Relaxed structures from a DFT study of As on Si's site near the interface of SiO2 on Si(001) (model 3)

They can include metastable forms and reference structures, such as a clean host or a free molecule. Learned potentials proposed many of the starting structures, and made any amorphous part.

A periodic cell (AsH6O69Si132, net moment 1 μB), relaxed in r2SCAN:
208
Lattice="10.8886 0 0 0 10.8886 0 0.5359 0.1607 30.0152" pbc="T T T"
O 8.332 3.068 0.136
O 2.818 8.212 0.178
Si 7.037 2.126 0.449
Si 4.345 4.177 0.608
Si 1.657 7.119 0.577
Si 3.926 9.349 0.618
Si 1.288 1.311 0.712
Si 7.463 7.377 0.773
Si 9.196 9.028 0.759
Si 9.519 3.939 0.868
O 7.558 0.681 0.966
Si 2.774 5.437 1.832
Si 5.586 8.234 1.932
Si 2.839 0.071 1.969
Si 8.362 5.599 2.041
Si 0.128 8.196 1.988
Si 5.616 2.957 2.115
Si 8.348 10.717 2.131
Si 10.917 2.626 2.173
Si 4.21 6.785 3.24
Si 4.249 1.42 3.318
Si 1.481 4.093 3.324
Si 1.468 9.601 3.348
Si 7.008 4.242 3.446
Si 9.743 6.842 3.444
Si 9.599 1.28 3.502
Si 6.844 9.536 3.456
Si 2.857 8.178 4.635
Si 2.867 2.76 4.694
Si 5.552 5.526 4.742
Si 5.542 0.065 4.764
Si 8.284 2.756 4.768
Si 0.177 5.441 4.761
Si 8.295 8.185 4.754
Si 0.133 10.874 4.808
Si 1.5 1.398 6.089
Si 6.914 1.412 6.123
Si 4.214 4.123 6.081
Si 9.679 4.089 6.111
Si 1.532 6.837 6.076
Si 6.926 6.849 6.122
Si 4.175 9.545 6.065
Si 9.64 9.534 6.14
Si 8.294 5.451 7.446
Si 0.136 8.164 7.448
Si 2.831 10.903 7.443
Si 8.287 0.039 7.473
Si 0.141 2.734 7.474
Si 5.559 2.769 7.463
Si 2.868 5.48 7.46
Si 5.556 8.222 7.456
Si 4.193 1.391 8.788
Si 9.655 1.383 8.847
Si 1.507 4.101 8.814
Si 6.941 4.105 8.828
Si 4.222 6.842 8.835
Si 9.666 6.801 8.801
Si 1.474 9.541 8.812
Si 6.911 9.576 8.826
Si 8.285 8.168 10.128
Si 5.539 0.064 10.166
Si 2.867 2.743 10.178
Si 8.287 2.747 10.208
Si 11.022 5.439 10.164
Si 5.594 5.471 10.186
Si 2.839 8.201 10.187
Si 11.014 10.89 10.19
Si 1.513 1.368 11.528
Si 4.242 4.101 11.547
Si 1.497 6.785 11.524
Si 6.961 6.827 11.543
Si 9.62 9.507 11.503
Si 4.188 9.603 11.533
Si 6.873 1.411 11.558
Si 9.674 4.103 11.558
Si 10.955 8.095 12.838
Si 5.575 8.232 12.823
Si 8.208 10.852 12.818
Si 11.052 2.718 12.874
Si 2.9 5.461 12.9
Si 8.318 5.464 12.932
Si 5.559 2.785 12.997
Si 2.845 10.936 12.958
Si 9.59 1.32 14.081
Si 1.426 9.441 14.134
Si 1.558 4.063 14.239
Si 4.274 6.901 14.211
Si 9.662 6.799 14.341
Si 6.884 9.531 14.263
Si 4.199 1.418 14.391
Si 6.966 4.167 14.355
Si 10.88 10.755 15.393
Si 8.372 2.682 15.549
Si 2.81 8.183 15.53
Si 11.097 5.395 15.604
Si 8.262 8.201 15.649
Si 5.756 5.764 15.655
Si 5.576 10.905 15.683
Si 3.042 2.979 15.768
O 1.069 0.891 16.088
Si 10.111 3.646 16.798
Si 7.258 1.149 16.934
Si 4.21 4.636 16.874
Si 1.786 6.57 16.899
Si 4.001 9.634 16.903
Si 9.402 9.762 16.919
Si 0.822 2.002 17.242
O 2.336 2.605 17.261
Si 6.91 7.129 17.25
O 3.009 5.617 17.436
O 8.343 10.91 17.447
H 3.094 10.566 17.631
O 6.725 1.979 18.234
O 5.001 4.008 18.151
H 9.722 4.017 18.171
O 1.069 7.216 18.21
O 9.982 8.996 18.25
Si 5.381 8.53 18.389
O 11.189 1.185 18.54
Si 6.293 3.394 18.889
O 7.547 4.433 18.887
O 9.551 6.427 18.936
Si 10.606 7.669 18.959
Si 7.976 6.001 19.108
O 6.001 9.802 19.249
O 4.776 7.499 19.527
Si 10.905 1.204 20.128
O 5.825 3.113 20.394
O 9.315 1.139 20.486
O 11.024 8.096 20.461
O 0.647 2.577 20.667
O 7.697 6.287 20.694
Si 5.652 10.38 20.731
O 0.69 10.745 20.743
O 4.663 0.766 20.752
O 3.236 2.925 21.012
Si 4.563 7.641 21.134
Si 4.702 2.314 21.233
O 1.572 4.936 21.399
Si 10.929 9.41 21.402
O 7.032 10.87 21.393
O 3.039 7.225 21.472
O 4.916 9.175 21.54
Si 8.594 0.229 21.631
Si 1.762 3.316 21.565
O 9.35 9.686 21.664
O 5.516 6.653 21.98
Si 7.005 6.057 22.146
Si 2.332 6.037 22.311
O 6.967 4.499 22.606
O 5.191 2.481 22.771
O 0.798 9.141 22.794
O 8.768 0.962 23.053
O 1.494 2.792 23.066
O 3.47 5.189 23.094
O 7.751 6.882 23.319
O 1.374 6.671 23.44
Si 6.191 3.462 23.591
H 1.961 3.183 23.812
Si 0.679 8.031 23.96
O 10.036 7.686 24.24
O 7.201 2.534 24.443
Si 8.085 1.18 24.494
Si 3.9 5.063 24.638
O 5.337 4.338 24.654
Si 8.597 7.152 24.667
O 7.173 10.765 24.861
O 2.742 4.123 25.289
O 3.966 6.512 25.33
O 1.341 8.594 25.304
O 8.745 5.768 25.515
O 5.4 8.745 25.542
O 9.292 1.405 25.551
O 7.93 8.309 25.582
Si 6.833 9.479 25.801
H 2.794 10.605 25.821
O 0.751 2.648 26.191
Si 4.521 7.636 26.356
Si 2.142 9.441 26.427
Si 2.034 3.536 26.62
Si 10.142 2.207 26.662
O 9.354 3.586 27.012
Si 8.969 5.166 27.003
O 3.269 8.417 27.026
O 6.845 10 27.334
O 3.115 2.606 27.372
O 5.272 4.153 27.409
O 1.63 4.792 27.548
O 5.412 6.838 27.462
O 1.102 9.966 27.559
O 5.398 1.436 27.675
O 10.176 6.007 27.72
O 7.592 5.354 27.821
O 10.315 1.167 27.905
Si 4.588 2.802 28.017
Si 6.004 5.454 28.067
Si 0.628 5.584 28.535
As 6.366 0.238 28.603
Si 11.03 10.758 28.59
O 1.433 6.824 29.197
O 9.936 9.726 29.211
O 4.967 10.201 29.228
H 7.727 7.241 29.365
O 4.431 3.113 29.608
H 2.34 2.423 29.741
O 11.081 4.589 29.72
O 5.716 5.403 29.673
O 0.97 0.348 29.889

A periodic cell (AsH6O69Si132, net moment 1 μB), relaxed in r2SCAN:
208
Lattice="10.8886 0 0 0 10.8886 0 0.5359 0.1607 30.0152" pbc="T T T"
O 8.451 2.888 0.231
O 2.751 8.211 0.201
Si 7.622 1.492 0.373
Si 4.305 4.246 0.635
Si 1.595 7.124 0.603
Si 3.873 9.336 0.599
Si 1.283 1.298 0.7
Si 9.155 9.071 0.729
Si 7.441 7.396 0.755
O 6.13 1.906 0.904
Si 9.553 3.911 0.882
Si 2.754 5.494 1.867
Si 5.566 8.265 1.903
Si 2.822 0.069 1.971
Si 8.327 5.575 1.99
Si 0.061 8.216 1.983
Si 8.356 10.845 2.021
Si 5.492 2.884 2.085
Si 0.096 2.661 2.189
Si 4.21 6.82 3.245
Si 1.442 9.593 3.335
Si 4.157 1.434 3.38
Si 1.491 4.134 3.359
Si 6.975 4.17 3.36
Si 9.683 6.841 3.415
Si 6.829 9.64 3.353
Si 9.633 1.298 3.475
Si 2.843 8.191 4.634
Si 5.52 0.083 4.749
Si 2.819 2.784 4.75
Si 8.284 2.751 4.731
Si 5.544 5.492 4.687
Si 8.244 8.235 4.686
Si 0.14 5.471 4.753
Si 0.125 10.875 4.801
Si 1.466 1.399 6.108
Si 6.907 1.422 6.101
Si 4.208 4.137 6.084
Si 9.659 4.094 6.092
Si 1.511 6.85 6.069
Si 6.908 6.853 6.061
Si 9.612 9.536 6.11
Si 4.168 9.552 6.056
Si 8.279 5.471 7.415
Si 5.54 8.207 7.43
Si 11.004 8.178 7.433
Si 2.827 10.913 7.439
Si 8.271 0.043 7.455
Si 10.997 2.741 7.476
Si 5.559 2.779 7.453
Si 2.852 5.492 7.452
Si 4.191 1.401 8.78
Si 9.63 1.386 8.843
Si 1.493 4.105 8.804
Si 6.934 4.124 8.812
Si 4.207 6.849 8.829
Si 9.654 6.808 8.785
Si 1.46 9.551 8.8
Si 6.897 9.57 8.802
Si 8.275 8.173 10.115
Si 5.533 0.063 10.152
Si 2.859 2.75 10.168
Si 8.272 2.759 10.2
Si 11.011 5.447 10.153
Si 5.582 5.478 10.177
Si 2.825 8.21 10.178
Si 11.003 10.898 10.181
Si 1.506 1.374 11.519
Si 6.863 1.416 11.548
Si 4.234 4.106 11.539
Si 9.666 4.109 11.549
Si 1.487 6.791 11.517
Si 6.953 6.834 11.533
Si 9.611 9.511 11.494
Si 4.179 9.609 11.524
Si 10.947 8.102 12.833
Si 5.57 8.24 12.816
Si 8.203 10.86 12.811
Si 11.047 2.725 12.866
Si 2.894 5.468 12.892
Si 8.312 5.471 12.924
Si 5.55 2.788 12.991
Si 2.839 10.943 12.951
Si 9.589 1.325 14.076
Si 1.421 9.449 14.13
Si 1.554 4.069 14.232
Si 4.272 6.906 14.204
Si 6.962 4.17 14.347
Si 9.656 6.803 14.337
Si 6.879 9.538 14.259
Si 4.193 1.422 14.388
Si 10.876 10.761 15.395
Si 8.369 2.686 15.543
Si 2.808 8.188 15.521
Si 11.092 5.397 15.6
Si 8.257 8.207 15.646
Si 5.756 5.769 15.651
Si 5.572 10.91 15.684
Si 3.039 2.986 15.761
O 1.062 0.89 16.104
Si 10.107 3.647 16.797
Si 7.256 1.156 16.934
Si 4.211 4.641 16.869
Si 1.785 6.574 16.889
Si 3.998 9.634 16.902
Si 9.398 9.766 16.919
Si 0.823 2.009 17.252
O 2.334 2.616 17.255
Si 6.91 7.134 17.252
O 3.008 5.622 17.428
O 8.342 10.918 17.447
H 3.09 10.565 17.631
O 5 4.013 18.147
O 6.73 1.992 18.236
H 9.711 4.023 18.166
O 1.072 7.226 18.198
O 9.982 9.003 18.252
Si 5.379 8.53 18.39
O 11.215 1.208 18.568
Si 6.294 3.406 18.89
O 7.545 4.448 18.895
O 9.558 6.433 18.93
Si 10.612 7.675 18.954
Si 7.983 6.013 19.117
O 6 9.805 19.247
O 4.781 7.499 19.532
Si 10.929 1.202 20.155
O 5.828 3.129 20.397
O 9.335 1.13 20.502
O 11.043 8.091 20.456
O 0.668 2.564 20.724
O 7.729 6.3 20.709
Si 5.665 10.378 20.734
O 4.686 0.771 20.766
O 0.708 10.734 20.759
O 3.257 2.917 21.068
Si 4.58 7.639 21.141
Si 4.731 2.316 21.256
O 1.596 4.929 21.447
Si 10.946 9.395 21.41
O 7.051 10.855 21.39
O 3.059 7.218 21.49
O 4.928 9.175 21.545
Si 8.611 0.21 21.636
Si 1.783 3.308 21.617
O 9.365 9.667 21.664
O 5.542 6.657 21.983
Si 7.035 6.073 22.162
Si 2.367 6.033 22.346
O 7.009 4.513 22.621
O 5.257 2.473 22.783
O 0.806 9.119 22.806
O 8.785 0.929 23.063
O 1.516 2.798 23.124
O 3.518 5.193 23.117
O 7.761 6.908 23.344
O 1.421 6.67 23.484
Si 6.251 3.46 23.605
H 1.983 3.205 23.862
Si 0.704 8.025 23.989
O 10.066 7.659 24.275
Si 8.146 1.182 24.517
O 7.27 2.541 24.456
O 5.389 4.319 24.674
Si 3.967 5.071 24.656
Si 8.613 7.154 24.695
O 7.231 10.786 24.943
O 2.799 4.16 25.327
O 4.085 6.528 25.325
O 1.362 8.612 25.326
O 9.393 1.41 25.523
O 8.725 5.756 25.527
O 7.975 8.318 25.629
O 5.455 8.798 25.671
Si 6.905 9.506 25.894
H 2.885 10.558 25.87
O 0.845 2.639 26.227
Si 4.589 7.626 26.405
Si 2.197 9.407 26.462
Si 10.222 2.199 26.658
Si 2.145 3.504 26.653
O 9.409 3.566 27.003
Si 9.025 5.148 26.999
O 3.29 8.343 27.053
O 3.272 2.551 27.317
O 6.978 10.048 27.426
O 5.405 4.127 27.459
O 5.489 6.816 27.495
O 1.755 4.721 27.64
O 10.286 5.973 27.632
O 1.183 9.951 27.609
O 10.382 1.145 27.889
O 5.599 1.479 27.927
O 7.693 5.353 27.894
Si 4.678 2.808 28.087
Si 6.097 5.445 28.12
Si 0.682 5.542 28.527
Si 11.058 10.729 28.595
As 6.378 10.994 28.779
O 4.854 10.112 29.146
O 1.43 6.8 29.209
O 9.944 9.685 29.159
H 7.707 7.311 29.337
O 4.333 3.228 29.617
H 2.318 2.335 29.652
O 11.052 4.565 29.689
O 5.769 5.416 29.72
O 0.905 0.322 29.953

A periodic cell (AsH6O69Si132, charge +1), relaxed in r2SCAN:
208
Lattice="10.8886 0 0 0 10.8886 0 0.5359 0.1607 30.0152" pbc="T T T"
O 8.328 2.752 0.218
O 2.81 8.186 0.166
Si 2.072 0.974 0.364
Si 7.169 1.652 0.653
Si 9.466 3.822 0.73
Si 1.587 7.182 0.652
Si 7.526 7.438 0.703
Si 4.048 9.17 0.659
Si 9.166 9.239 0.731
Si 4.114 4.492 0.814
H 1.193 2.222 1.095
Si 5.51 2.854 1.878
Si 8.363 5.565 1.898
Si 8.242 0.075 2.042
Si 5.683 8.175 1.99
Si 0.049 8.303 1.996
Si 3.004 10.751 2.109
Si 0.097 2.828 2.193
Si 2.761 5.735 2.155
Si 4.277 1.439 3.332
Si 6.931 4.199 3.261
Si 9.709 1.301 3.415
Si 1.529 4.199 3.44
Si 9.712 6.826 3.373
Si 1.453 9.566 3.409
Si 6.881 9.628 3.413
Si 4.292 6.925 3.451
Si 8.323 2.816 4.642
Si 2.888 2.764 4.722
Si 5.611 5.484 4.744
Si 8.3 8.212 4.698
Si 5.576 0.1 4.779
Si 0.142 5.512 4.8
Si 2.887 8.264 4.766
Si 0.161 10.908 4.819
Si 1.516 1.424 6.114
Si 6.994 1.446 6.074
Si 4.254 4.12 6.096
Si 9.656 4.123 6.096
Si 1.551 6.861 6.119
Si 6.959 6.863 6.099
Si 9.66 9.534 6.114
Si 4.209 9.628 6.136
Si 2.853 0.071 7.495
Si 8.319 0.05 7.452
Si 0.135 2.763 7.464
Si 5.623 2.777 7.453
Si 2.895 5.481 7.469
Si 8.309 5.487 7.457
Si 0.155 8.195 7.465
Si 5.581 8.226 7.454
Si 4.242 1.426 8.807
Si 9.675 1.393 8.843
Si 1.52 4.111 8.814
Si 6.966 4.129 8.835
Si 9.694 6.821 8.813
Si 4.245 6.853 8.84
Si 1.498 9.565 8.832
Si 6.94 9.587 8.816
Si 8.308 8.184 10.133
Si 5.568 0.066 10.17
Si 2.894 2.766 10.184
Si 8.309 2.757 10.209
Si 5.611 5.482 10.195
Si 11.048 5.451 10.172
Si 2.861 8.209 10.194
Si 11.034 10.909 10.2
Si 1.543 1.378 11.532
Si 1.523 6.79 11.535
Si 6.985 6.837 11.545
Si 9.644 9.518 11.511
Si 4.213 9.607 11.54
Si 6.896 1.418 11.563
Si 4.26 4.119 11.56
Si 9.7 4.107 11.561
Si 10.977 8.099 12.843
Si 5.596 8.232 12.83
Si 8.23 10.858 12.826
Si 11.079 2.723 12.88
Si 2.92 5.467 12.919
Si 8.34 5.466 12.933
Si 5.575 2.788 13.001
Si 2.868 10.94 12.964
Si 9.617 1.321 14.087
Si 1.45 9.442 14.139
Si 4.298 6.902 14.224
Si 1.581 4.058 14.254
Si 9.687 6.795 14.344
Si 6.908 9.528 14.268
Si 4.216 1.421 14.4
Si 6.988 4.165 14.357
Si 10.898 10.747 15.4
Si 2.83 8.184 15.537
Si 8.393 2.68 15.552
Si 11.114 5.386 15.613
Si 5.773 5.75 15.664
Si 8.283 8.19 15.65
Si 5.597 10.904 15.68
Si 3.05 2.965 15.797
O 1.083 0.88 16.105
Si 10.127 3.638 16.812
Si 7.277 1.143 16.933
Si 4.225 4.624 16.892
Si 1.804 6.564 16.902
Si 4.025 9.636 16.902
Si 9.418 9.751 16.924
Si 0.823 1.98 17.268
O 2.337 2.589 17.286
Si 6.938 7.111 17.253
O 3.026 5.613 17.442
O 8.36 10.902 17.446
H 3.128 10.569 17.641
O 6.739 1.971 18.232
O 5.014 4.003 18.173
H 9.729 4.013 18.18
O 1.079 7.208 18.208
O 9.989 8.98 18.257
Si 5.414 8.521 18.368
O 11.166 1.144 18.55
Si 6.308 3.379 18.9
O 7.56 4.419 18.905
O 9.561 6.404 18.936
Si 10.613 7.647 18.955
Si 7.99 5.982 19.133
O 6.033 9.779 19.249
O 4.803 7.474 19.487
Si 10.887 1.149 20.142
O 5.85 3.082 20.407
O 9.305 1.088 20.541
O 11.024 8.051 20.465
O 4.68 0.736 20.747
O 0.632 2.523 20.67
O 7.738 6.249 20.734
Si 5.657 10.344 20.728
O 0.678 10.693 20.763
O 3.241 2.873 20.94
Si 4.568 7.609 21.087
Si 4.706 2.285 21.217
O 1.593 4.873 21.34
O 3.045 7.172 21.397
Si 10.92 9.353 21.413
O 7.022 10.811 21.433
Si 1.779 3.256 21.521
O 4.894 9.142 21.515
Si 8.583 0.163 21.673
O 9.343 9.624 21.691
O 5.516 6.628 21.943
Si 2.374 5.966 22.232
Si 6.994 6.028 22.161
O 6.936 4.474 22.642
O 5.138 2.475 22.773
O 0.779 9.051 22.807
O 1.553 2.738 23.033
O 3.534 5.128 23.008
O 8.733 0.856 23.123
O 1.442 6.57 23.393
O 7.671 6.852 23.382
Si 6.15 3.43 23.608
H 2.05 3.127 23.758
Si 0.678 7.884 23.914
O 10.059 7.43 24.161
O 7.138 2.472 24.45
Si 8.033 1.131 24.542
Si 3.921 5.095 24.565
O 5.313 4.293 24.712
Si 8.599 7.076 24.679
O 7.135 10.735 25.015
O 4.044 6.587 25.163
O 2.727 4.24 25.263
O 1.293 8.419 25.292
O 9.217 1.413 25.606
O 8.634 5.735 25.605
O 8.107 8.32 25.595
H 2.836 10.421 25.609
O 5.559 8.656 25.855
O 0.572 2.889 25.96
Si 6.995 9.419 25.969
Si 2.15 9.326 26.305
Si 4.521 7.528 26.392
Si 1.786 3.806 26.483
Si 10.094 2.29 26.621
O 3.251 8.336 26.998
O 9.271 3.599 27.11
Si 8.809 5.153 27.1
O 1.336 5.133 27.284
O 1.136 9.962 27.398
O 2.653 2.9 27.507
O 5.144 6.508 27.494
O 7.172 9.936 27.516
O 10.51 1.28 27.827
O 5.138 3.784 27.943
O 7.393 5.192 27.866
O 9.891 6.078 27.926
As 6.054 0.233 28.244
Si 5.844 5.26 28.244
Si 11.335 5.631 28.538
Si 11.212 10.856 28.455
Si 3.788 3.146 28.599
O 10.155 9.926 29.244
O 7.238 0.973 29.344
H 7.67 7.367 29.31
O 5.27 9.964 29.341
O 3.804 1.715 29.419
O 1.294 6.741 29.365
O 11 4.373 29.51
O 1.401 0.496 29.565
O 3.418 4.162 29.805
O 5.685 5.489 29.85

A periodic cell (AsH6O69Si132, charge +1), relaxed in r2SCAN:
208
Lattice="10.8886 0 0 0 10.8886 0 0.5359 0.1607 30.0152" pbc="T T T"
O 2.835 8.203 0.149
O 8.258 3.019 0.17
Si 4.323 4.185 0.569
Si 1.665 7.121 0.563
Si 3.946 9.339 0.595
Si 1.302 1.317 0.701
Si 7.47 7.375 0.746
Si 9.219 9.012 0.741
Si 7.109 2.122 0.818
Si 9.512 3.93 0.844
O 7.521 0.623 1.079
Si 2.76 5.421 1.817
Si 2.835 0.046 1.949
Si 5.593 8.213 1.919
Si 8.366 5.596 2.013
Si 0.145 8.184 1.982
Si 10.904 2.604 2.155
Si 5.497 2.988 2.177
Si 8.389 10.622 2.208
Si 4.218 6.757 3.223
Si 4.221 1.355 3.347
Si 1.474 4.066 3.312
Si 1.482 9.577 3.348
Si 7.047 4.218 3.434
Si 9.757 6.818 3.433
Si 9.623 1.247 3.515
Si 6.844 9.47 3.486
Si 2.868 8.146 4.629
Si 2.854 2.735 4.7
Si 5.547 5.488 4.728
Si 5.556 0.027 4.778
Si 8.297 2.717 4.774
Si 0.185 5.417 4.756
Si 8.307 8.135 4.768
Si 0.155 10.842 4.819
Si 1.507 1.367 6.104
Si 6.919 1.385 6.131
Si 4.215 4.091 6.08
Si 9.691 4.063 6.11
Si 1.539 6.812 6.074
Si 6.939 6.796 6.123
Si 4.18 9.509 6.068
Si 9.649 9.503 6.141
Si 2.843 10.872 7.45
Si 0.147 2.708 7.48
Si 5.564 2.744 7.466
Si 8.304 5.413 7.454
Si 2.874 5.456 7.459
Si 0.147 8.138 7.451
Si 5.564 8.182 7.451
Si 8.297 10.9 7.474
Si 4.202 1.365 8.792
Si 1.514 4.078 8.815
Si 6.947 4.077 8.835
Si 4.229 6.815 8.838
Si 9.675 6.775 8.802
Si 1.482 9.515 8.817
Si 6.919 9.544 8.821
Si 9.661 1.357 8.851
Si 8.294 8.144 10.128
Si 2.875 2.72 10.179
Si 8.294 2.721 10.213
Si 5.602 5.448 10.188
Si 11.031 5.417 10.167
Si 2.848 8.177 10.19
Si 5.55 10.925 10.164
Si 11.023 10.868 10.192
Si 1.52 1.349 11.53
Si 4.248 4.082 11.547
Si 1.504 6.765 11.528
Si 6.968 6.808 11.545
Si 9.626 9.486 11.503
Si 4.195 9.582 11.535
Si 6.878 1.388 11.56
Si 9.681 4.083 11.56
Si 10.961 8.079 12.839
Si 5.584 8.216 12.826
Si 8.215 10.833 12.818
Si 11.061 2.702 12.875
Si 2.908 5.444 12.901
Si 8.326 5.448 12.933
Si 5.566 2.769 12.996
Si 2.854 10.919 12.959
Si 9.595 1.305 14.077
Si 1.432 9.428 14.134
Si 1.565 4.05 14.241
Si 4.281 6.885 14.212
Si 9.667 6.787 14.343
Si 6.89 9.518 14.266
Si 4.205 1.407 14.391
Si 6.971 4.154 14.355
Si 10.886 10.746 15.392
Si 8.38 2.67 15.543
Si 2.816 8.171 15.528
Si 11.104 5.386 15.603
Si 5.764 5.755 15.658
Si 8.268 8.192 15.651
Si 5.585 10.899 15.682
Si 3.05 2.969 15.77
O 1.071 0.89 16.08
Si 10.113 3.641 16.794
Si 7.266 1.145 16.936
Si 4.218 4.627 16.878
Si 1.792 6.561 16.903
Si 4 9.634 16.892
Si 9.409 9.756 16.919
Si 0.824 1.998 17.238
O 2.34 2.596 17.259
Si 6.91 7.131 17.254
O 3.014 5.606 17.435
O 8.349 10.904 17.445
H 3.087 10.569 17.608
O 6.744 1.987 18.233
O 5.011 4.003 18.154
H 9.713 4.015 18.163
O 1.075 7.21 18.212
O 9.991 8.993 18.248
Si 5.375 8.539 18.384
O 11.185 1.185 18.534
Si 6.307 3.398 18.893
O 7.553 4.446 18.902
O 9.557 6.427 18.939
Si 10.613 7.667 18.961
Si 7.979 6.014 19.114
O 5.989 9.815 19.244
O 4.756 7.513 19.517
Si 10.905 1.212 20.122
O 5.841 3.113 20.397
O 9.314 1.151 20.485
O 11.027 8.1 20.463
O 0.651 2.584 20.659
O 7.698 6.327 20.697
Si 5.645 10.391 20.727
O 0.69 10.753 20.738
O 4.658 0.779 20.762
O 3.244 2.948 20.999
Si 4.543 7.657 21.123
Si 4.705 2.33 21.231
O 1.572 4.949 21.381
Si 10.927 9.42 21.394
O 7.027 10.875 21.387
Si 1.767 3.329 21.547
O 3.016 7.254 21.466
O 4.908 9.187 21.536
Si 8.589 0.237 21.622
O 9.348 9.697 21.658
O 5.493 6.661 21.963
Si 6.991 6.095 22.14
Si 2.311 6.058 22.296
O 6.976 4.536 22.601
O 5.188 2.515 22.772
O 0.79 9.157 22.792
O 8.753 0.968 23.051
O 1.507 2.813 23.055
O 3.458 5.233 23.093
O 7.696 6.939 23.331
O 1.332 6.673 23.42
Si 6.193 3.5 23.579
H 1.996 3.206 23.785
Si 0.652 8.038 23.943
O 10.003 7.721 24.231
O 7.203 2.576 24.438
Si 8.08 1.218 24.485
O 5.344 4.383 24.644
Si 3.913 5.12 24.625
Si 8.563 7.2 24.664
O 7.163 10.818 24.9
O 2.762 4.181 25.296
O 4.008 6.574 25.315
O 1.319 8.574 25.298
O 9.291 1.441 25.54
O 8.708 5.808 25.506
O 7.918 8.352 25.614
O 5.397 8.846 25.661
H 2.764 10.601 25.797
Si 6.853 9.546 25.856
O 0.738 2.701 26.165
Si 4.509 7.685 26.381
Si 2.108 9.441 26.405
Si 10.136 2.248 26.643
Si 2.015 3.589 26.593
O 9.342 3.622 27.01
Si 8.945 5.2 26.982
O 3.228 8.428 27.039
O 3.07 2.651 27.384
O 5.238 4.194 27.392
O 6.949 10.108 27.395
O 1.609 4.842 27.526
O 5.388 6.877 27.495
O 1.059 9.974 27.528
O 5.356 1.463 27.601
O 10.142 6.05 27.711
O 7.57 5.365 27.816
O 10.316 1.215 27.897
Si 4.559 2.834 27.969
Si 5.987 5.484 28.055
Si 0.59 5.601 28.512
As 6.333 0.338 28.585
Si 11.024 10.794 28.563
O 1.39 6.816 29.221
O 9.924 9.788 29.224
O 5.024 10.195 29.212
H 7.737 7.235 29.34
O 4.512 3.077 29.584
O 11.017 4.546 29.647
O 5.715 5.407 29.668
O 1.011 0.374 29.838
H 2.386 2.466 29.783
